1. monoclinic HfO2 (P21/c), C on O's site next to La on Hf's site, charge 0, spin 1/2, on the O site with 4 Hf at a mean 2.20 Å, about C1 symmetry, nucleus: Hf with 6 O at 2.02 to 2.21 Å and 1 C at 2.49 Å, 2.49 Å from the atom with the most spin: HSE06 (remark: the isotropic part lacks core polarization) isotropic component of the ¹⁷⁷Hf hyperfine tensor 80.6 MHz, dipolar ¹⁷⁷Hf hyperfine coupling constant T (A∥ = a_iso + 2T) 12.0 MHz